DFT results

A Zr atom (in C9H17N2Zr; bonded to 2 N and 5 C, and to 3 O of the surface) of the adsorbed product of the step O-H* + ZrCp(NMe2)3 → O-Zr(C5H5)(NMe2)2* + HNMe2 on hydroxylated (001) face of monoclinic-phase ZrO₂ bearing 7.5 bridging OH groups per square nanometer (adsorbed at a surface density of 0.93 × 10¹⁴ per cm²) was studied in r2SCAN ΔSCF on r2SCAN+rVV10 geometries (remark: not checked against measurements; the product may have lower forms; less sure for a transition metal in a compound), where its ΔE_B Zr 3d5/2 relative to ZrCp(NMe2)3 in the gas phase, Zr with 3 N and 5 C neighbours equals 0.58 eV, its initial-state part of the Zr 3d5/2 shift (relative to Zr bonded to 3 N and 5 C in gaseous ZrCp(NMe2)3) equals 1.55 eV and its final-state (screening) part of the Zr 3d5/2 shift (relative to Zr bonded to 3 N and 5 C in gaseous ZrCp(NMe2)3) equals -0.97 eV.